## MgO (space group Fm-3m), Pd on Mg's site, charge 0, spin 1, about Oh symmetry, nucleus: O with 5 Mg at 2.04 to 2.11 Å and 1 Pd at 2.20 Å, 2.2 Å from the atom with the most spin, mean of 6 alike
HSE06 results
¹⁷O HFC principal value Aii (lowest in magnitude): -21.6 MHz
intermediate-magnitude principal value of the ¹⁷O hyperfine tensor: -21.6 MHz
¹⁷O principal hyperfine coupling constant (largest in magnitude): -49.5 MHz
core contribution to the ¹⁷O Fermi contact term: 6.98 MHz

## a-In-Ga-O (cation ratio In:Ga = 1:2), O atom (neighbours Ga at 1.80 Å (which has 4 O), In at 2.07 Å (4 O), Ga at 2.21 Å (4 O); 2.54 Å from the defect) at an O vacancy holding two H (charge 0; as two H on metals; the missing O was bonded to 2 In and 1 Ga; nearest metals Ga at 1.9 Å, Ga at 2.7 Å, In at 2.9 Å, Ga at 3.2 Å and In at 3.3 Å)
HSE06 on r2SCAN geometries results
remark: such values missed their lab check; a learned potential made the glass
¹⁷O quadrupole coupling C_Q (eQV_zz/h): -4.65 MHz
asymmetry parameter η of the electric field gradient tensor: 0.81

## solid Ce2(OtBu)8, molecular crystal, space group P21/c, 2 formula units per primitive cell
rev-vdW-DF2 results
remark: this method missed its lab check on differences between like compounds; melting and decomposition are ignored; this method overstates metal-organics' vapor pressures, on average over tenfold; a very soft mode may overstate the entropy and pressure; this functional's sublimation energies depend on the pseudopotentials
base-10 logarithm of the vapor pressure in Pa at 25 °C: -3.8
base-10 logarithm of the vapor pressure in Pa at 50 °C: -1.7
base-10 logarithm of the vapor pressure in Pa at 100 °C: 1.6
base-10 logarithm of the vapor pressure in Pa at 150 °C: 4.1
sublimation temperature at 1 Torr vapor pressure: 382 K

## amorphous indium gallium zinc oxide with an atomic ratio of In:Ga:Zn = 2:1:3, In atom (bonded to 6 O; 3.26 Å from the defect) at an O vacancy holding two H (charge 0; as two H on metals; the missing O was bonded to 4 In; nearest metals In at 2.2 Å, In at 2.3 Å, In at 2.4 Å, In at 2.8 Å and Zn at 3.0 Å)
HSE06 on r2SCAN geometries results
remark: such values missed their lab check, which had only other elements; a learned potential made the glass
C_Q (e²qQ/h) of ¹¹⁵In: 296 MHz

## one H atom captured in an O vacancy in a-InGaSnO_x (In:Ga:Sn = 4:1:1), mean across sites
HSE06 (relaxed in HSE06) + transition-state theory with r2SCAN prefactors results
remark: a learned potential made the glass; not checked against measurements; in r2SCAN it would probably ionise first at some sites
common logarithm of the jump frequency in s⁻¹, lowest-barrier step from H on a metal to a hydroxyl group, charge +1, 100 °C: 0.2
common logarithm of the jump frequency in s⁻¹, lowest-barrier step from H on a metal to a hydroxyl group, charge +1, 250 °C: 3.8
common logarithm of the jump frequency in s⁻¹, lowest-barrier step from H on a metal to a hydroxyl group, charge +1, 400 °C: 5.9

## O interstitial defect in a low-density amorphous InGaZnO4 network (4.75 g cm⁻³), charge -1, with O bonded to Zn at 2.08 Å, In at 2.20 Å, In at 2.21 Å, In at 2.38 Å
r2SCAN results
remark: a learned potential made the glass; a lower form of another sort isn't counted
AIM charge q(O) of that atom: -1.13 e

## zincblende GaAs, missing As atom next to substitutional Mg on the Ga site (v_As–Mg_Ga), most stable geometry for each charge state
HSEsol results
remark: the spin is unsure
lowest principal elastic dipole moment at charge -2 and EF = Ev (positive sign: defect expands the lattice): -16.2 eV
middle of the three eigenvalues of the elastic dipole P, charge state q = -2, Fermi level pinned at the VBM, P > 0 for expansion: -12.9 eV
maximum eigenvalue of the elastic dipole tensor Pij for q = -2 and EF = E_VBM (positive = expansive): -0.7 eV

## *CH3CH(CH3)OH → *CH3C(CH3)OH + *H on CO*-precovered Mo(110), 10.7 CO* nm⁻², A = 1.12 nm²
harmonic transition-state theory on RPBE//rev-vdW-DF2 results
remark: the barrier may be too high, as the path starts above the reactants' lowest state; the layer rearranges into a higher form than its reference, and a lower one may exist; the barrier may be too low, as DFT didn't follow the whole path; may be too fast, as any rise to the separated fragments isn't counted
log10 of the probability of reaction per impinging gas molecule at 300 °C, provided the layer does not block it: -31.0